DFT results

When a neutral nitrogen vacancy (VN) in AuNPtSr₂ in P4/mmm (30-atom cell, μ_i = μ_i(pure element)) is calculated with DFT-r2SCAN, the defect formation energy is 1.83 eV.
We ran DFT-PBEsol on a neutral silver vacancy (VAg) (site 2 of 2) in AgS₂ in Cc (36 atoms/cell) and found that its calculated largest E_g near the Fermi energy is 1.406 eV and its calculated HOMO-LUMO energy gap ΔE_HL is 0.000 eV.
We ran DFT-PBEsol on Co₂Fe₂Ni(112̄0) surface in R3m (7.4-Å-thick slab) and found that its magnetic moment is 1.87 μB per atom.
When ordered Fr₂KI₁.₅Cl₁.₅ in P3̄m1 is calculated with DFT-HSE06, the calculated bandgap is 4.50 eV.
We ran DFT-r2SCAN on LaNNi₂Sb in Cmcm and found that its Debye characteristic temperature from elastic data is 343.4 K.
When substitutional gold on the copper site (AuCu) (site 2 of 2) in Cu₃Zn in I4/mmm (sublattice concentration 1/24) is calculated with DFT-PBEsol, the substitution energy is -0.11 eV.
When a neutral H interstitial in Cs2IrPdO6 in P-3m1 (30-atom cell) is calculated with mTASK (remark: not the ground state), the calculated HOMO-LUMO energy gap ΔE_HL is 0.319 eV.
When AgPtRu₂(112̄0) surface in R3m (5.4-Å-thick slab) is calculated with BEEF-vdW, the DOS within ~0.2 eV of E_F is 1.244 states/eV per atom.